DFT results

NbTiMo2 (space group Fm-3m) (on the lattice of NbWMo2) was studied in PBEsol, where its density of states within about 0.2 eV of the Fermi energy equals 1.099 states/eV per atom, its mean Fermi speed equals 5.077 10⁵ m/s, its unscreened plasma energy averaged over polarisation directions equals 7.792 eV and its orientation-averaged ρλ product equals 5.187 10⁻¹⁶ Ω m².

trigonal NbWSe₃Te (space group P3m1, trigonal) (under biaxial strain of +2% in the (0001) plane) was studied in RPBE, where its density of states within about 0.2 eV of the Fermi energy equals 0.514 states/eV per atom.

trigonal ordered ZrS₁.₅Te₀.₅ (space group P3m1, trigonal) was studied in optB88-vdW, where its density of states within about 0.2 eV of the Fermi energy equals 0.444 states/eV per atom.

Within optB88-vdW, cubic titanium arsenide (space group Fm3̄m, cubic) (under biaxial strain of -4.5% in the (001) plane) is found to have a density of states within about 0.2 eV of the Fermi energy of 0.745 states/eV per atom, a mean Fermi speed of 4.532 10⁵ m/s, an energy difference ΔE with respect to the unstrained lattice of 77.63 meV atom⁻¹ and an average of the two in-plane principal stresses (tension taken as positive) of -17.64 GPa.

Mn2AuAl (space group Pmmm) (+1.5% biaxial strain in the (001) plane) was studied in WC, where its density of states within about 0.2 eV of the Fermi energy equals 0.799 states/eV per atom, its mean Fermi speed equals 3.118 10⁵ m/s, its spin polarization P close to the Fermi level equals -44.21 % and its maximum atom-resolved spin moment equals 2.885 μB.

An ultrathin sheet of WV₂S₆ (using the WMo₂S₆ cell parameters) was studied in PBE, where its density of states within about 0.2 eV of the Fermi energy equals 0.493 states/eV per atom, its spin polarization P close to the Fermi level equals 17.25 % and its maximum atom-resolved spin moment equals 0.220 μB.

SrAl2Si2 (space group P-3m1) (+2% uniaxial strain along [0001], other dimensions held) was studied in PW91, where its density of states within about 0.2 eV of the Fermi energy equals 0.122 states/eV per atom.

cubic silver (space group Im3̄m, cubic) was studied in PBE, where its density of states within about 0.2 eV of the Fermi energy equals 0.287 states/eV per atom, its mean Fermi speed equals 13.73 10⁵ m/s, its elastic stiffness constant C11 equals 82.75 GPa, its elastic stiffness constant C12 equals 91.38 GPa and its elastic stiffness constant C44 equals 53.57 GPa.

tetragonal Sc₂V₂PtCu (space group P4/mmm, tetragonal) (external pressure of 12 GPa) was studied in WC, where its density of states within about 0.2 eV of the Fermi energy equals 0.869 states/eV per atom.

Within LDA, cubic Cr₃Ir (space group Pm3̄n, cubic) (ε_[110] = +1.6%, uniaxial) is found to have a density of states within about 0.2 eV of the Fermi energy of 1.500 states/eV per atom.

Within PBEsol, Ti2HfCN2 (space group I4/mmm) is found to have a density of states within about 0.2 eV of the Fermi energy of 0.367 states/eV per atom, a G_Hill of 196.4 GPa, an E_VRH of 476.4 GPa, an elastic stiffness constant C11 of 503.2 GPa, an elastic stiffness constant C12 of 178.5 GPa and an elastic stiffness constant C13 of 120.6 GPa.

Within PBEsol, cubic calcium ruthenium trioxide (using the SrRuO₃ cell parameters) is found to have a density of states within about 0.2 eV of the Fermi energy of 0.481 states/eV per atom, a spin polarization P close to the Fermi level of 2.72 % and a maximum atom-resolved spin moment of 1.273 μB.

Within WC, cubic samarium monosulfide (space group Fm3̄m, cubic) (ε_[110] = -2%, uniaxial) is found to have a density of states within about 0.2 eV of the Fermi energy of 3.866 states/eV per atom, a mean Fermi speed of 0.546 10⁵ m/s, a spin polarization P close to the Fermi level of 95.44 % and a maximum atom-resolved spin moment of 5.623 μB.

Au5Ag2 (space group R-3m) (-0.75% biaxial strain in the (0001) plane) was studied in PBE, where its density of states within about 0.2 eV of the Fermi energy equals 0.281 states/eV per atom, its energy difference ΔE with respect to the unstrained lattice equals 1.336 meV atom⁻¹ and its average of the two in-plane principal stresses (tension taken as positive) equals -1.621 GPa.

Within r2SCAN, tetragonal ordered Ta₀.₅Nb₀.₅C (space group P4/mmm, tetragonal) (external pressure of 5 GPa) is found to have a density of states within about 0.2 eV of the Fermi energy of 0.318 states/eV per atom and a mean Fermi speed of 9.075 10⁵ m/s.

TaMoN2Cl2 (space group P-6m2) was studied in PBE+D3(BJ), where its density of states within about 0.2 eV of the Fermi energy equals 0.514 states/eV per atom.